Simulation summary

| Crystal | Space group | System | Functional | Remark | Result |
|---|---|---|---|---|---|
| PtCu4 | I4/m | (121) surface, ending in PtCu4 over PtCu4 | r2SCAN | - | azimuthally averaged tensile surface stress 2.3 N/m |
| AuAlSe2 | P42/m | (211) surface, ending in Al over Se, from the bulk band edges | r2SCAN+rVV10 | - | CBM depth below vacuum 3.43 eV |
| orthorhombic inverse perovskite Ca3SiO | Pnma | B_Si center | r2SCAN with HSE06 band edges | - | (0/−1) acceptor level above the valence band 0.17 eV; (0/−1) acceptor level below the conduction band 0.44 eV |
| elemental silicon-I | - | (Zn_Si–N_Si) defect complex | HSE06 | - | binding energy for (N_Si–Zn_Si)[0] formed from N_Si[+1] + Zn_Si[−1] (positive means attraction) 1.88 eV; binding energy for (N_Si–Zn_Si)[−1] formed from N_Si[0] + Zn_Si[−1] (positive means attraction) 2.09 eV |
| CaF2 | Fm-3m | Y on Ca's site next to Y on Ca's site | HSE06 | the host may rearrange around Y_Ca–Y_Ca(-1); the host may rearrange around Y_Ca–Y_Ca(-2) | (−1/−2) double acceptor level above the valence band 9.41 eV; (−1/−2) double acceptor level below the conduction band 0.05 eV |
| titanium tin oxide Ti2SnO6 | P-31m | N_O center | r2SCAN with HSE06 band edges | - | (+3/+2) triple donor level above the valence band 1.09 eV; (+3/+2) triple donor level below the conduction band 2.39 eV |
| AgAlTeSe | Cc | (11-1)-oriented surface, Se-terminated, with Al beneath, from the bulk band edges | r2SCAN+rVV10 | - | VBM depth below vacuum 5.65 eV |
| Ba(BF4)2 | C2/m | (100) surface, ending in F over B, from the bulk band edges | r2SCAN | - | CBM depth below vacuum 2.11 eV |